Calculated properties

Q: What does r2SCAN meta-GGA give for Ptᵢ diffusion in vanadium aluminum carbide (P6₃/mmc, #194) (remark: not checked against measurements)?
A: The migration barrier within the (001) plane is 0.34 eV, the upper bound on the barrier to 3D long-range migration, E_m is 9.88 eV and the dissolution energy of Pt at the rate-limiting saddle point (reference: bulk platinum) is 2.00 eV.

Q: What does RPBE//r2SCAN+rVV10 give for the etch step HBr(g) → Br (on 1 Ti) + H (on 1 O), with the surface's Ti-F formed (HBr splitting its H-Br bond, starting over Ti and O) on fluorinated anatase TiO₂ (001) surface bearing 4.7 terminal F/nm² (1.28 nm² cell) (remark: not checked against measurements)?
A: The adsorption energy before reaction (negative if bound) is 0.09 eV and the reaction energy from the separated reactants to the product is 0.04 eV.

Q: What does r2SCAN meta-GGA give for an O atom (bonded to 2 Ga and 1 Zn; 3.63 Å from the defect) at an O vacancy holding one H (charge +1; as H on metal; the missing O was bonded to 3 Ga; nearest metals Ga at 1.7 Å, Ga at 2.1 Å, Ga at 3.0 Å, Ga at 3.0 Å and Zn at 3.1 Å) in amorphous Ga-Zn oxide (Ga:Zn = 2:1) (remark: such values missed their lab check; a learned potential made the glass)?
A: The ¹⁷O quadrupolar coupling constant C_Q is 5.08 MHz and the EFG tensor asymmetry is 0.23.

Task: estimate the r2SCAN meta-GGA result for silver at the Σ13 (431) symmetric tilt boundary about the [1̄11] axis in fcc copper (substituting for Cu, 1.02 solute atoms per nm²).
Answer: smallest distance between an silver atom and any copper atom 2.59 Å, Q_Bader of solute Ag -0.07 e and expansion normal to the boundary relative to the clean boundary 0.05 Å

Q: What does r2SCAN meta-GGA give for an O atom (bonded to 3 Ga; 2.51 Å from the defect) at interstitial H (charge -1; as H on metal; nearest metals Ga at 1.6 Å, Ga at 1.7 Å, Ga at 2.7 Å, Ga at 3.1 Å and Ga at 3.1 Å) in amorphous oxide of In and Ga in the atomic ratio 1:5 (remark: such values missed their lab check; a learned potential made the glass; usually not the lowest form at this charge)?
A: The ¹⁷O quadrupolar coupling constant C_Q is 5.31 MHz and the EFG tensor asymmetry is 0.41.

Task: estimate the RPBE//rev-vdW-DF2 result for the reaction Ta((CH3)3CN)(N(CH3)2)(NH2)* → Ta((CH3)3CN)(HN(CH3)2)(NH)* on N-terminated ε-TaN(10-11).
Answer: reaction barrier measured from the adsorbed reactant 1.53 eV

Q: What does r2SCAN+rVV10 give for sphalerite-type GaN with Ca and Nb occupying 33.3% and 16.7% of the cation sublattice, respectively (stress-free, one quasi-random Ga24Ca16Nb8N48 cell) (remark: the same calculation in HSE06 missed its lab check)?
A: The calculated band gap (counting any defect levels) is 1.08 eV.

Task: estimate the LAK on r2SCAN geometries result for an O atom (bonded to 3 Ga; 2.70 Å from the defect) at an O vacancy (charge 0; the missing O was bonded to 3 Ga; nearest metals Ga at 1.6 Å, Ga at 1.7 Å, Ga at 1.8 Å, Ga at 3.2 Å and Ga at 3.4 Å) in amorphous Ga2O3 (remark: such values missed their lab check; a learned potential made the glass).
Answer: ¹⁷O quadrupolar coupling constant C_Q 5.78 MHz

Task: estimate the rev-vdW-DF2 result for Al(EtCp) adsorbed on Al-terminated NiAl(100) (remark: this method missed its lab check on binding energies; an adsorbate's ring lies on the surface, and has nearly left its metal).
Answer: harmonic-oscillator adsorption free energy at 10 Pa, 200 °C -1.18 eV, harmonic-oscillator adsorption free energy at 10 Pa, 300 °C -0.86 eV and harmonic-oscillator adsorption free energy at 10 Pa, 400 °C -0.55 eV

Task: estimate the RPBE ΔSCF on r2SCAN+rVV10 geometries result for a C atom (bonded to 3 H and N; one of 2 alike) of intact adsorbed SiH3(NMe2) on bare Mo(110) (coverage 0.89 per nm²) (remark: not checked against measurements; at best metastable, as a reacted form is lower).
Answer: core-level C 1s binding-energy shift (relative to C bonded to 3 H and N in gaseous SiH3(NMe2), after adding the adsorbate-free surface's work function) -1.56 eV

Task: estimate the rev-vdW-DF2 result for the reaction SiCl4* → SiCl3* + Cl* on Ni-terminated δ-Ni2Si(100) (axes b < a < c) precovered with 2.9 CH2CHCH2 per nm² (1.05 nm² cell) (remark: this method missed its lab check on clean surfaces' barriers; the layer rearranges into a higher form than its reference, and a lower one may exist).
Answer: reaction barrier measured from the adsorbed reactant 0.96 eV and E_a,app (from the gas-phase reactant) 0.48 eV

Q: What does r2SCAN on HSE06 geometries give for the Sn–S complex (Sn_Hf–S_O) in monoclinic hafnia (P2₁/c, #14) (charge +1, spin 1/2, on the O site with 3 Hf at a mean 2.08 Å, about C1 symmetry, nucleus: S with 1 Sn at 2.33 Å, 2 O at 2.37 to 2.61 Å and 3 Hf at 2.48 to 2.88 Å, part of the defect and with the most spin) (remark: this charge is never the stable one)?
A: The ³³S NQCC is -25.5 MHz and the net unpaired spin inside the atomic Voronoi polyhedron is 0.467 electrons.

Q: What does r2SCAN with HSE06 band edges give for an interstitial O atom (Oᵢ) in magnesium zinc selenide MgZn₃Se₄ (P4̄3m, #215) (an ordered alloy) (remark: a lower state may be missing)?
A: The most positive stable charge state is 1 e and the lowest charge state that is stable is -2 e.

Q: What does ωB97M-V//ωB97X-D3(BJ) give for the protonolysis reaction ReCl₅(g) + CH₃OH(g) → Re(CH₃O)Cl₄(g) + HCl(g)?
A: The quantum tunnelling correction factor at 100 °C from the Eckart model for the highest transition state is 1, the quantum tunnelling correction factor at 200 °C from the Eckart model for the highest transition state is 1, the quantum tunnelling correction factor at 300 °C from the Eckart model for the highest transition state is 1 and the quantum tunnelling correction factor at 400 °C from the Eckart model for the highest transition state is 1.

Q: What does r2SCAN meta-GGA give for the Ge–Ge complex (Ge_Y–Ge_Y) in cubic yttria (charge +2, on the Y site with 6 O at 2.25 to 2.33 Å) (remark: such values missed their lab check)?
A: The O 1s E_B(defective) − E_B(pristine) in the initial-state picture for an atom 3.5 Å from the defect centre is 1.33 eV, the O 1s E_B(defective) − E_B(pristine) in the initial-state picture for an atom 3.6 Å from the defect centre is 1.37 eV and the O 1s E_B(defective) − E_B(pristine) in the initial-state picture for an atom 4.5 Å from the defect centre is -0.09 eV.

Task: estimate the harmonic transition-state theory on optB88-vdW//rev-vdW-DF2 result for the reaction chd* → cyclo[CH2CHCHCHCHCH]* + H* on Ru(0001) precovered with 1.3 dmpd per nm² (1.59 nm² cell, chd: 1,3-cyclohexadiene, dmpd: 2,4-dimethylpentadienyl) (remark: the same calculation in rev-vdW-DF2 missed its lab check on clean surfaces' barriers; any barrier to entering the layer is left out; may be too fast, as any rise to the separated fragments isn't counted).
Answer: log10 of the probability of reaction per impinging gas molecule at 300 °C, provided the layer does not block it 0.0

Task: estimate the r2SCAN on HSE06 geometries result for the N–Al complex (N_O–Al_Hf) in HZO (Pc, #7) (polar orthorhombic phase, Hf and Zr in alternate (001) planes, charge +1, spin 1/2, on the O site with 2 Hf and 1 Zr at a mean 2.11 Å, about C1 symmetry, nucleus: Al with 4 O at 1.81 to 2.00 Å and 1 N at 1.93 Å, part of the defect, 1.93 Å from the atom with the most spin) (remark: the isotropic part lacks core polarization).
Answer: ²⁷Al Fermi contact coupling A_iso -35.6 MHz and ²⁷Al dipolar hyperfine coupling b (A_∥ = a_iso + 2b) 0.65 MHz

Q: What does r2SCAN+rVV10 give for Hf(NMe2)4 adsorbed on amorphous Si3N4 with 4.3 F and 4.3 NH per nm² (coverage 0.86 per nm², intact) (remark: one small patch, and a learned potential made the glass; the surface is metastable, as it has a lower form)?
A: The sum of the net atomic Bader charges over the adsorbate is 0.04 e and the vacuum-level change caused by the adsorbate is -0.68 eV.

Q: What does HSE06-D3(BJ)//r2SCAN+rVV10 give for the etch step (*Sb)2(*SbH)GaBr → the surface without it + GaBr(g) (GaBr leaving; once the site has reacted with 1 HBr) on clean GaSb(110) (1.58 nm² cell) (remark: not checked against measurements; it's only for a move to another site; the saddle may be that of another motion)?
A: The kinetic barrier is 2.10 eV, the reverse activation barrier relative to the adsorbed products is 0.87 eV and the effective barrier including desorption, defined as the largest rise from any state to a later state is 2.46 eV.

Q: What does r2SCAN meta-GGA give for an In atom (bonded to 6 O; 3.98 Å from the defect) at interstitial H (charge -1; as H on metal; nearest metals Ga at 1.6 Å, Ga at 2.9 Å, In at 2.9 Å, In at 3.0 Å and Ga at 3.2 Å) in amorphous oxide of In and Ga in the atomic ratio 3:1 (remark: such values missed their lab check, which had only other elements; a learned potential made the glass; usually not the lowest form at this charge)?
A: The C_Q(¹¹⁵In) is -175 MHz and the EFG tensor asymmetry is 0.51.

Q: What does r2SCAN+rVV10 give for the reaction P-O + CH3OH → P-OCH3 + H-O of one molecule with one P-O bond in phosphosilicate glass with one P to eight Si (modelled as Si32P4O74) (at one 1.56 Å bond picked as typical, with the attacked P bonded to 4 O, and the leaving O to 1 P and 1 Si at an angle of 144° to the bond) (remark: not checked against measurements; the glass is a bond-switching model)?
A: The energy of the molecular precursor state relative to the gas-phase molecule plus the empty glass is -0.69 eV.

Task: estimate the r2SCAN meta-GGA result for Ca migration by the vacancy mechanism in CuAl2 (I4/mcm) (on Al's site, paired with a vacancy of Al) (remark: this method missed its lab check; an upper bound).
Answer: extrinsic diffusion activation energy (fixed vacancy concentration) 0.60 eV

Q: What does r2SCAN+rVV10 give for the reaction GeH3SiH3(g) → GeH2SiH3* + H* (dissociative adsorption; GeH2SiH3 goes to the Si adatom and H to the Si rest atom) at an adatom and the nearest rest atom (bare Si and bare Si) on clean Si(111)-2×2 with adatoms (1.54 nm² cell)?
A: The ZPE correction to the activation barrier, relative to the adsorbed state is -0.13 eV, the zero-point energy correction to the transition-state energy relative to the separated reactants is -0.12 eV, the ZPE(adsorbed state before reaction) − ZPE(separated reactants) is 0.01 eV and the zero-point vibrational energy (ZPVE) correction to the reaction energy of the product relative to the separated reactants is 0.05 eV.

Task: estimate the RPBE on rescaled r2SCAN geometries result for cleavage through a sheet of Pd on Co sites in the (111) plane of CoSi2 (Fm-3m) (fluorite-type structure, 2.05 Pd per nm² or 1 per 4 primitive cells of the plane, neutral cell, cut between atomic planes 1.53 Å apart, with Si outermost on both sides) (remark: not checked against measurements).
Answer: relaxed ΔW_sep per Pd atom (bulk-to-surface E_seg, negative if embrittling) -0.60 eV, relative change in relaxed cleavage energy compared with the pristine crystal -7.3 % and Griffith work of fracture after relaxation (both fracture surfaces together) 2.43 J m-2

Task: estimate the r2SCAN+rVV10//rev-vdW-DF2 result for the reaction Ir(CH2CCH2)* → Ir* + CH2CCH2* on Si-terminated IrSi(011) (axes b < a < c) precovered with 16.5 Si per nm² (1.57 nm² cell) (remark: the same calculation in rev-vdW-DF2 missed its lab check on clean surfaces' barriers; the surface itself rearranges; the barrier may be too low, as DFT didn't follow the whole path).
Answer: reaction barrier measured from the adsorbed reactant 0.97 eV, E_TS − E(separately adsorbed products) 2.28 eV and change in transition-state energy from the clean surface, with both energies relative to the gas -1.20 eV

Q: What does LAK on r2SCAN geometries give for an O atom (neighbours Ga at 1.84 Å (which has 4 O), Zn at 1.89 Å (4 O), Zn at 1.92 Å (4 O); H at 2.26 Å; 2.26 Å from the defect) at interstitial H (charge -1; as H on metal; nearest metals Ga at 1.5 Å, Ga at 2.6 Å, Zn at 2.9 Å, Zn at 3.0 Å and Ga at 3.1 Å) in amorphous oxide of Ga and Zn in the atomic ratio 1:2 (remark: such values missed their lab check; a learned potential made the glass; usually not the lowest form at this charge; includes a lasting rearrangement of the glass)?
A: The ¹⁷O quadrupolar coupling constant C_Q is 5.14 MHz and the EFG tensor asymmetry is 0.51.

Q: What does rev-vdW-DF2 give for an ordered monolayer of the amine C18H39N (R-NH2 → RNH2*, R = octadecyl) on bare Rh(111) (4.6 molecules per nm², 2 per cell)?
A: The number of gauche defects in the tails is 0 per cell, the number of adsorbate–surface bonds averaged over the molecules is 1 per molecule and the average N–Rh bond length (molecule–surface) is 2.17 Å.

Task: estimate the r2SCAN with half a core hole result for an O atom (neighbours Ga at 1.80 Å (which has 4 O), In at 2.07 Å (6 O), Zn at 2.09 Å (5 O)) in amorphous multicomponent oxide with In, Ga and Zn cations in a mole ratio of 1:4:1 (defect-free, quenched sample 7, 1 eV broadening, energy scale calibrated to ZnO's measured peak) (remark: such values missed their lab check; a learned potential made the glass).
Answer: O K-edge absorption onset at a cross section of 0.25 Mb 531.83 eV, O K-edge XAS intensity-weighted average energy (IWAE, 528–548 eV) 539.04 eV, position of the 1st of 5 absorption peaks at the O K edge 533.7 eV, O K-edge absorption peak energy (2nd of 5 peaks) 535.7 eV, energy of the 3rd of 5 absorption maxima at the oxygen K edge 537.2 eV and X-ray absorption peak energy E_p (O K edge, 4th of 5 peaks) 539.9 eV

Q: What does GGA-PBEsol give for the band of the Si-O stretch of OH bonded to Si (the lower in wavenumber of 2 such; 3 modes per cell) at the reacting site after the step Ge-O-H* + HfCl4 → Ge-O-HfCl3* + HCl (earlier: GeCl4 binds at O-H and loses Cl as HCl, then H2O replaces the grafted group's Cl with OH, releasing HCl (three times)) on α-cristobalite SiO2(101) with 4.9 single silanols per nm² (1.6 nm² cell) (remark: the product may have lower forms)?
A: The avg. bond length (stretching bonds) is 1.635 Å.

Q: What does TASK give for interstitial H near the interface of amorphous SiO2 on monolayer MoS2 (0.4 Å into the monolayer MoS2 from interface 2, bonded to 1 O at charge +1, bonded to 1 S at charge -1) (remark: one site in one model; shallow levels aren't counted; includes a wider rearrangement of the stack)?
A: The lowest-energy charge state when the Fermi level lies at the monolayer MoS₂ valence-band edge is 1 e and the lowest-energy charge state when the Fermi level is at the conduction band edge of the MoS₂ monolayer is 0.00 e.

Q: What does harmonic transition-state theory on rev-vdW-DF2 give for the reaction SiHCl3* → SiCl3* + H* on Si-terminated C54-TiSi2(111) precovered with 3.9 (Cp) per nm² (1.82 nm² cell) (remark: this method missed its lab check on clean surfaces' barriers; the layer has a lower arrangement that the search missed; DFT didn't follow the whole path; the saddle is mainly another motion than the bond's breaking; may be too fast, as any rise to the separated fragments isn't counted)?
A: The log10 k_fwd (s⁻¹) at 200 °C is -6.4, the log10 k_fwd (s⁻¹) at 300 °C is -3.2, the log10 k_fwd (s⁻¹) at 400 °C is -1.0 and the log10 of the probability of reaction per impinging gas molecule at 300 °C, provided the layer does not block it is -16.3.

Q: What does HSE06 on r2SCAN+rVV10 geometries give for layered hexagonal (held flat) Al0.75Sc0.25N with As on 4.17% of the anion sites (stress-free, one quasi-random Al36Sc12N46As2 cell) (remark: not checked against measurements)?
A: The valence band offset relative to the wurtzite phase (anion-aligned) is 1.01 eV and the lowest unoccupied level relative to that of the wurtzite phase, aligned at the anions is -0.16 eV.